compound	symmetry	system	functional	remark	calculated band gap Eg [eV]
Ta2MoN3	P-62m	-	HSEsol	-	0.00
Au3In5Sb	Imm2	(010) surface, 7.0 Å film	BEEF-vdW	-	0.00
SrPtZn(100) slab	P4/nmm	slab thickness = 8.7 Å	PBEsol	-	0.00
AuGaS2(11-20) slab	R-3m	slab thickness = 5.4 Å	PBEsol	doubtful: the cell's symmetry or starting geometry may have kept it from a lower structure	1.18
MnPtSe4	C2/m	ultrathin sheet, number of layers: 1	sX-LDA	not the ground state	0.00
CsInBr2	C2/c	-	r2SCAN	-	2.57
Mg2PdIn	P4/mmm	-	r2SCAN-L	-	0.00
Co4PdNi	Amm2	-	HISS	-	0.00